We ran transition-state theory on rev-vdW-DF2//r2SCAN+rVV10 (no better than guessing on published processes) on the initial uptake of MoCl5 after the inhibitor tris(dimethylamino)(methyl)silane (100 Pa; a layer with a one-molecule gap in each cell wherever it stays) on clean (110) surface of molybdenum in comparison with amorphous SiO2 bearing 4.1 OH per square nanometer (precursor gas at 10 Pa) (remark: this method missed its lab check on sticking probabilities; first steps on ideal surfaces, not a film's selectivity; one patch of a glass that a learned potential made; the slab has a lower form; this approach missed its lab check on selectivity; uptake on Mo(110) may be too high; uptake on SiO2 is rough) and found that its log10 of the uptake selectivity for Mo(110) over SiO2 (ratio of rates) at 250 °C is 1.7 and its log10 of the uptake selectivity for Mo(110) over SiO2 (ratio of rates) at 400 °C is 2.5.